Computed values

We ran DFT (PBEsol) on the (010) facet of W2CoNi (C2/m, no. 12) (5.5 Å thick) and found that its ⟨d_NN⟩ is 2.411 Å, its geometric slab thickness excluding atomic radii is 3.893 Å and its shortest interatomic distance d_min is 2.367 Å. We ran HSE06 hybrid DFT on ordered Ta0.625Nb0.375 (P4/mmm, no. 123) and found that its mean density of states in a window of roughly ±0.2 eV centred on E_F is 1.230 states/eV per atom. When the (10-10) facet of La2PtSe (R-3m, no. 166) (12.0 Å thick) is calculated with DFT (PBEsol), the computed band-gap energy is 0.00 eV. We ran DFT-LDA on a free-standing 2D crystal of VTeI (P2_1/m, no. 11) (1 layer thick) (remark: doubtful: it includes the strain energy of another functional's geometry) and found that its E_form is -0.43 eV per atom. When the (11-20) facet of Mg2CuAl (P6_3/mmc, no. 194) (10.9 Å thick) is calculated with DFT (PBEsol), the work function Φ is 4.05 eV. When neutral V_Te (site 1 of 2) in Y8BTe4S3 (R-3m, no. 166) (32-atom host supercell, chemical potentials taken from the elemental phases) is calculated with HSE06 hybrid DFT (remark: doubtful: it includes the strain energy of another functional's geometry), the E_form is 3.89 eV. When the (110) facet of ScZrN2 (P4/mmm, no. 123) (6.8 Å thick) is calculated with HSE06 hybrid DFT, the computed band-gap energy is 0.00 eV. We ran r2SCAN meta-GGA on N_O (site 1 of 4) in HfVSi2O7 (C2, no. 5) (substituted fraction x = 1/21) and found that its unit cell dimension a is 6.545 Å, its cell length b is 8.393 Å, its c lattice constant is 4.645 Å, its mean dopant–neighbour distance over the 2 closest atoms is 1.646 Å and its change in cell volume per atom is -2.367 %. When TaNbMo4P6 (P-6m2, no. 187) is calculated with SOGGA, the mean density of states in a window of roughly ±0.4 eV centred on E_F is 0.435 states/eV per atom. We ran HSE06 hybrid DFT on Bi_Ca in CaV2O5 (P2_1/m, no. 11) (substituted fraction x = 1/4) (remark: doubtful) and found that its total magnetic moment per cell is 0.000 μB and its largest on-site spin moment is 1.242 μB. We ran HSE06 hybrid DFT on a (100)-oriented film of RbCaSb (t ≈ 11 Å, outermost Ca atoms replaced with Sr) and found that its computed band-gap energy is 1.35 eV. We ran PET-OMat-S+D3(BJ) (machine-learned potential) on neutral Cu_i in Cs2CaCd2S4 (C2/m, no. 12) (36-atom host supercell, chemical potentials taken from the elemental phases) and found that its E_form is 1.37 eV. When Au substituting for Zn (site 1 of 3) in YbZn11 (I41/amd) (1 in 22) is calculated with HSE03 (remark: doubtful), the mean density of states in a window of roughly ±0.4 eV centred on E_F is 0.182 states/eV per atom. When CoZnSn (Ama2, no. 40) is calculated with MACE-MPA-0 (machine-learned potential), the Hill-averaged shear modulus G_H is 45.91 GPa, the Young's modulus (Voigt–Reuss–Hill average) is 117.9 GPa, the Poisson's ratio (Voigt–Reuss–Hill average) is 0.284, the longitudinal sound speed in the polycrystalline material is 4.421 km s⁻¹, the transverse elastic wave velocity in the polycrystal is 2.429 km s⁻¹ and the θ_D from the mean sound velocity is 311.8 K. When the (100) facet of CsTlCu2Cl4 (I222, no. 23) (14.7 Å thick) is calculated with r2SCAN meta-GGA, the electron affinity χ is 2.69 eV. When LaPtGe3 (P2/m) is calculated with DFT (PBEsol) (remark: doubtful), the mean density of states in a window of roughly ±0.2 eV centred on E_F is 0.332 states/eV per atom. When the (10-10) surface of YAuSi (P-62m) (6.0 Å film) is calculated with DFT-LDA (remark: doubtful: it includes the strain energy of another functional's geometry), the E_surf is 1.96 J m-2. We ran r2SCAN meta-GGA on Co_Sn in IrSn2 (Fm-3m, no. 225) (substituted fraction x = 1/16) (remark: doubtful) and found that its total magnetic moment per cell is 2.323 μB. When La_Mo in β-molybdenum digermanide (I4/mmm, no. 139) (substituted fraction x = 1/9) is calculated with DFT-LDA (remark: doubtful: it includes the strain energy of another functional's geometry), the energy of substitution is 2.47 eV. We ran PBEsol+DMFT on the (110) facet of TiAuAl (I4mm, no. 107) (4.1 Å thick) and found that its largest persistent d-electron local moment in the paramagnet is 0.696 μB, its largest instantaneous d-shell moment m_inst is 1.762 μB and its quasiparticle mass enhancement is 1.685. We ran DFT (PBEsol) on neutral V_Mo (site 1 of 2) in HfNbMo2N4 (P3m1, no. 156) (32-atom host supercell) and found that its mean density of states in a window of roughly ±0.4 eV centred on E_F is 0.417 states/eV per atom. We ran r2SCAN meta-GGA on the (100) facet of Fe8Al2Si (C2/m, no. 12) (15.0 Å thick) and found that its magnetization M is 1.71 μ_B/atom. We ran r2SCAN meta-GGA on the (11-20) facet of BaAuGa2 (R-3m, no. 166) (4.4 Å thick) and found that its E_surf is 0.75 J m-2. When Ce substituting for Sr in rock-salt SrO (Fm-3m) (1 in 16) is calculated with DFT (PBEsol) (remark: doubtful), the energy of substitution is 0.52 eV.